Calculated properties

Within r2SCAN ΔSCF on r2SCAN+rVV10 geometries, a surface Hf atom (bonded to 6 O; 1.7 Å below the adsorbate-free surface's top heavy atom) beside the adsorbed product of the step O-H* + O-Hf(NEtMe)3* → (O)2Hf(NEtMe)2* + HNEtMe (earlier: Hf(NEtMe)4 binds at O-H and loses NEtMe as HNEtMe) on amorphous HfO2 bearing 6.7 OH groups per square nanometer (areal coverage of 0.84 per square nanometer) (remark: its lab check passed, but had no case like this; one small patch, and a learned potential made the glass; the product may have lower forms; less sure for a transition metal in a compound) is found to have a Hf 4f7/2 CLS relative to the substrate component of -0.03 eV, an initial-state contribution to the Hf 4f7/2 core-level shift relative to the substrate peak of -0.28 eV and a core-hole screening contribution to the Hf 4f7/2 BE shift relative to the substrate signal of 0.25 eV.